First-principles data

When the (001) facet of lead sesquioxide (Pb<sub>2</sub>O<sub>3</sub>) (Pnma) (11.7 Å slab) is calculated with rev-vdW-DF2 (remark: doubtful: it includes the strain energy of another functional's geometry), the surface energy per unit area is 0.9 J/m².

When the (10-10) facet of potassium chromium disulfide (KCrS<sub>2</sub>) (P-3m1) (6.2 Å slab) is calculated with HSE12 (remark: doubtful: it includes the strain energy of another functional's geometry), the surface energy per unit area is 0.5 J/m².

We ran DFT (r2SCAN) on the (010) facet of TlCdBr<sub>3</sub> (Pnma) (6.1 Å slab) and found that its surface energy per unit area is 0.2 J/m².

We ran r²SCAN+SOC on the (110) facet of In<sub>2</sub>NAs (Pmc2<sub>1</sub>) (10.1 Å slab) (remark: doubtful: it includes the strain energy of another functional's geometry) and found that its surface energy per unit area is 0.6 J/m².

When the (110) facet of Cu<sub>2</sub>CdSiS<sub>2</sub>Se<sub>2</sub> (Fmm2) (8.3 Å slab) is calculated with DFT (r2SCAN), the surface energy per unit area is 0.7 J/m².

When the (11-20) facet of ZnHfN<sub>2</sub> (R-3m) (6.6 Å slab) is calculated with hybrid DFT (HSE06), the surface energy per unit area is 1.2 J/m².

When the (001) surface of Li2O (P42/mnm) (9.2 Å film) is calculated with DFT (r2SCAN), the surface energy per unit area is 1.3 J/m².

We ran DFT (r2SCAN) on the (11-20) surface of La2IrAg (R-3m) (6.3 Å film) (remark: doubtful: the cells may differ in a second way, such as a distortion that only some of them made, so their differences needn't come from the stated change) and found that its surface energy per unit area is 1.0 J/m².

When the (001) facet of orthorhombic antiperovskite Sr<sub>3</sub>SiO (3.5 Å slab) is calculated with AM05 (remark: doubtful: it includes the strain energy of another functional's geometry), the surface energy per unit area is 0.8 J/m².

When the (100) facet of Sr<sub>2</sub>Ag<sub>2</sub>In (C2/c) (5.1 Å slab) is calculated with DFT (PBEsol), the surface energy per unit area is 0.6 J/m².

When the (0001) facet of lithium arsenide (Li<sub>3</sub>As) (P6<sub>3</sub>/mmc) (11.7 Å slab) is calculated with DFT (PBEsol), the surface energy per unit area is 0.5 J/m².

We ran MS0 on the (001) surface of MgSi2O5 (Cmcm) (14.4 Å film) (remark: doubtful: it includes the strain energy of another functional's geometry) and found that its surface energy per unit area is 0.9 J/m².